crystal; symmetry; case; method; remark; result
TiN (titanium mononitride); Fm-3m; randomly located nitrogen vacancy defects (V_N), c = 12.0/100 per lattice site, or 24% relative to N sites only; r2SCAN on PBEsol geometries; -; "approximate Ti share of the projected DOS at the Fermi level 94 %; approximate N share of the projected DOS at the Fermi level 6 %"
non-crystalline Ru65B35; -; structure obtained by quenching the liquid; r2SCAN on PBEsol geometries; a learned potential made the glass; "approximate Ru contribution to the projected density of states at the Fermi level 97 %; approximate B contribution to the projected density of states at the Fermi level 3 %"